Computed values

Compound	Symmetry	System	Theory	Result
tetragonal Pb2ZrSnO6	I4mm, no. 107	+0.5% biaxial strain in the (001) plane	DFT-PBE	unit-cell parameter a 5.918 Å; c-axis length 8.368 Å; ρ_calc 8.164 g/cm3; average distance from each atom to its closest neighbor 2.167 Å; minimum first-shell coordination distance d_min of Pb 2.607 Å; longest Pb bond length in the first coordination shell 2.608 Å
cubic trisodium bismuthide	-	-	DFT-PBEsol	cell volume per atom 27.6 Å3/atom